Computed values

H-covered AlN(000-1), neutral B atom on Al's site, H on three top atoms in four, 1.00 nm² cell
functional: ωB97M-V//r2SCAN+rVV10
remark: r2SCAN+rVV10 missed its lab check
total-energy difference E$_{2nd}$ layer − E$_{6th}$ layer: -0.91 eV
fourth-layer segregation energy, referenced to the sixth layer, negative if favourable: -0.07 eV

otherwise bare AlN(0001) with a 2x2 array of Al adatoms, neutral Sb atom on N's site, 1.00 nm² cell
functional: RPBE//r2SCAN+rVV10
remark: r2SCAN+rVV10 missed its lab check; includes a rearrangement of the surface
segregation energy from the sixth atomic layer to the second atomic layer (negative if favourable): -8.60 eV
segregation energy from the sixth atomic layer to the fourth atomic layer (negative if favourable): -1.12 eV